With r²SCAN, we obtain for ordered Hf0.25Zr0.75Fe (space group No. 123) an avg. Bader charge (Hf) of 1.24 e, an avg. Bader charge (Zr) of 1.24 e and an avg. Bader charge (Fe) of -1.24 e. Calculations on Ga1 Sc1 (space group No. 63) with r²SCAN yield an unscreened Drude plasma energy of 3.52 eV, a minimum unscreened ħω_p over polarizations of 2.90 eV, a lowest plasmon energy of 14.09 eV, a plasmonic figure of merit −ε′/ε″ at 633 nm of 0.15, a solar absorptance of an opaque sample of 48 % and a T_lum (film thickness 10 nm) of 36 %. Calculations on Ag2 Cl5 Li2 (space group No. 46) with r²SCAN yield a ρλ product along the least favorable axis of 100 ×10⁻¹⁶ Ω m². Calculations on SrAgAl2 (space group Cmcm) with r²SCAN yield a Sr 4d projected DOS at the Fermi level (states/eV per Sr atom) of 0.48, an Ag 4d projected DOS at the Fermi level (states/eV per Ag atom) of 0.052 and an Al 3p projected DOS at the Fermi level (states/eV per Al atom) of 0.38. With r2SCAN+rVV10, we obtain for the Mössbauer signal from 121Sb nuclei in Bi2 Po3 Sb2 Se3 (space group No. 160) a mean IS (vs. InSb) of -6.15 mm/s. With r2SCAN+U+rVV10, we obtain for Cl6 Cr1 Ti1 Tl1 (space group No. 15) an avg. spin mag. moment per Cr (own + induced) of 4 μB and an avg. spin mag. moment per Ti (own + induced) of 1 μB. With r2SCAN+rVV10 shifted to the HSE06 gap, we obtain for Br6 Ce1 Hg1 (space group No. 162) a refractive index extrapolated to infinite wavelength of 2.12, a high-frequency dielectric constant of 4.48, a n(589 nm) of 2.34, an optical anisotropy Δn in the long-wavelength limit of 0.106, a refractive-index anisotropy at 589 nm of 0.178 and a direct-transition absorption onset at α = 1 × 10⁴ cm⁻¹ of 2.39 eV. With r²SCAN, we obtain for Ba2AuSi2 (space group C2/m) a Drude plasma frequency of 1.71 eV, a root-mean-square Fermi velocity of 2.67 ×10⁵ m/s, an interconnect figure of merit ρλ of 48.8 ×10⁻¹⁶ Ω m², a minimum unscreened plasma frequency of 1.09 eV, a plasma frequency along the direction where it is highest of 2.15 eV and an electrical resistivity times electron mean free path (ρ·λ) for transport along the best axis of 31.5 ×10⁻¹⁶ Ω m². Calculations on Al1 Co1 Zr1 (space group No. 189) with r²SCAN yield a shortest Co–Al distance of 2.44 Å and a shortest Zr–Co distance of 2.70 Å. With r²SCAN, we obtain for Ca2 In2 La1 Zn2 (space group No. 166) a Bader volume averaged over Ca sites of 18.2 Å³, a Bader volume averaged over La sites of 25.2 Å³, a Bader volume averaged over Zn sites of 25.2 Å³ and a Bader volume averaged over In sites of 40.1 Å³. Calculations on Co2 Cu1 La5 (space group No. 140) with r²SCAN yield a V/N of 26 Å³/atom. Calculations on Ba2 Ga1 Pd1 Zn6 (space group No. 166) with r²SCAN yield a calculated band gap of 0.0 eV.